First-principles data

Br₆CdSn [No. 148]; hybrid DFT (HSE06); computed smallest direct gap 2.008 eV; hole mass (harmonic mean over directions) 0.860 m_e; shear modulus (Hill average) 11.00 GPa; Young's modulus (Hill average) 27.96 GPa; elastic constant C11 30.02 GPa; elastic constant C12 9.68 GPa
In2Te5 [I4/m]; vdW-DF3-opt1; computed smallest direct gap 1.062 eV
KO₂Tl [No. 160]; DD-RSH-CAM; computed smallest direct gap 2.977 eV
Al₄NP₂Sb [No. 115], -1.6% equibiaxial strain in (110); DFT-PBEsol; computed smallest direct gap 0.156 eV
AlPSeZn [No. 160]; LMBJ; computed smallest direct gap 3.310 eV
BiLaMg₂O₆ [No. 148]; hybrid DFT (HSE06); computed smallest direct gap 3.884 eV
Ca₆S₅Se [No. 12], uniaxially strained by -3% along [100]; evGW0@r²SCAN; computed smallest direct gap 4.944 eV
AgAsCa [No. 216]; M05-2X; computed smallest direct gap 2.775 eV